scalar-relativistic r2SCAN run on an isolated pair of neutral Mo and Ag atoms, lowest electronic state found finished: HOMO energy at 0.7 Å = -3.35 eV, HOMO energy at 0.8 Å = -4.27 eV, HOMO energy at 0.9 Å = -3.59 eV, HOMO energy at 1 Å = -4.20 eV, HOMO energy at 1.1 Å = -4.16 eV, HOMO energy at 1.2 Å = -4.02 eV